* a-SiO2 surface at a coverage of 4.1 OH/nm², band of the bend of OH bonded to Si (mixed with the motion of the slab's own bonds; the lower in wavenumber of 2 such; one mode per cell) at the reacting site before the step O-H* + SiCl4 → O-SiCl3* + HCl, in-plane cell area of 1.5 nm²: rev-vdW-DF2 (remark: not checked against measurements; one small patch, and a learned potential made the glass; less sure, as it couples to atoms that were held) out-of-plane IR intensity per cell 20 km/mol